r²SCAN run on RuRhPd2 (R3m) finished: width of the hyperbolic region = 0.00 eV, mean ε2 over 800–2500 nm (interband only, no Drude term) = 76
r2SCAN+rVV10 run on S4 Sb1 Ta1 (P2/m, monoclinic) finished: width of the hyperbolic region = 0.26 eV, mean ε2 over 800–2500 nm (interband only, no Drude term) = 11